Calculated properties

4H-SiC (space group #186), C_{Si}-Sc_{Si} complex, 4H, q = 0, Cs symmetry
functional: PBEsol at r2SCAN's lattice
length of the defect's shortest C-C bond: 1.424 Å